1. Na₂AgPO₄ in I-42m, tetragonal: HSE06+BSE binding energy E_bind of the lowest momentum-direct exciton 1.547 eV, energy of the first bright exciton 3.379 eV, refractive index n at 589 nm with electron-hole interaction 1.767
2. barium calcium tantalate in P-3m1, trigonal: G0W0+BSE binding energy E_bind of the lowest momentum-direct exciton 0.655 eV, refractive index n at 589 nm with electron-hole interaction 2.152
3. Na3WO3F3 in R3: G0W0+BSE binding energy E_bind of the lowest momentum-direct exciton 3.528 eV, energy of the first bright exciton 5.799 eV, refractive index n at 589 nm with electron-hole interaction 1.594
4. zircon-type scandium orthophosphate: HSE06+BSE binding energy E_bind of the lowest momentum-direct exciton 1.093 eV, energy of the first bright exciton 5.939 eV, refractive index n at 589 nm with electron-hole interaction 1.936
5. scheelite-type yttrium vanadate, (100) biaxial strain, ε_∥ = -3%, ε_⊥ = 0: HSE06+BSE binding energy E_bind of the lowest momentum-direct exciton 0.886 eV, energy of the first bright exciton 3.806 eV, refractive index n at 589 nm with electron-hole interaction 2.300 [measured: unstrained YVO4 (I41/amd): refractive index = 1.97 (at 800 nm)]
6. Sc₃SbGa₄O₁₂ in P2, monoclinic: HSE06+BSE binding energy E_bind of the lowest momentum-direct exciton 0.621 eV, energy of the first bright exciton 3.422 eV, refractive index n at 589 nm with electron-hole interaction 2.137
7. ordered Sc₀.₅Al₀.₅N in P3m1, trigonal, under 2.5 GPa pressure: G0W0+BSE binding energy E_bind of the lowest momentum-direct exciton 0.392 eV, energy of the first bright exciton 4.430 eV, refractive index n at 589 nm with electron-hole interaction 2.360
8. strontium dioxide in Cmcm, orthorhombic, under uniaxial strain of +1.5% in the [001] direction: G0W0+BSE binding energy E_bind of the lowest momentum-direct exciton 2.509 eV, refractive index n at 589 nm with electron-hole interaction 1.655
9. HfZrO4 in P-4m2: HSE06+BSE binding energy E_bind of the lowest momentum-direct exciton 0.446 eV, energy of the first bright exciton 5.623 eV, refractive index n at 589 nm with electron-hole interaction 2.308
10. K₂PF₅ in I4mm, tetragonal: HSE06+BSE binding energy E_bind of the lowest momentum-direct exciton 2.526 eV, energy of the first bright exciton 4.009 eV, refractive index n at 589 nm with electron-hole interaction 1.605
11. Lu2TiO5 in Cmcm: HSE06+BSE (remark: doubtful) binding energy E_bind of the lowest momentum-direct exciton 0.929 eV, energy of the first bright exciton 3.975 eV, refractive index n at 589 nm with electron-hole interaction 2.119
12. Ca₂AlTaO₆ in Fm-3m, cubic: HSE06+BSE binding energy E_bind of the lowest momentum-direct exciton 0.667 eV, refractive index n at 589 nm with electron-hole interaction 2.140
13. SrPb2F6 in Immm: HSE06+BSE binding energy E_bind of the lowest momentum-direct exciton 1.021 eV, energy of the first bright exciton 5.181 eV, refractive index n at 589 nm with electron-hole interaction 1.877
14. ordered Ga₀.₅Al₀.₅BN₂ in R3m, rhombohedral, under 10 GPa pressure: HSE06+BSE binding energy E_bind of the lowest momentum-direct exciton 0.468 eV, energy of the first bright exciton 4.545 eV, refractive index n at 589 nm with electron-hole interaction 2.208
15. cubic perovskite AgZnF₃: HSE06+BSE binding energy E_bind of the lowest momentum-direct exciton 1.637 eV, refractive index n at 589 nm with electron-hole interaction 1.656
16. Y2GeMoO8 in I-4: HSE06+BSE binding energy E_bind of the lowest momentum-direct exciton 1.090 eV, energy of the first bright exciton 3.078 eV, refractive index n at 589 nm with electron-hole interaction 2.130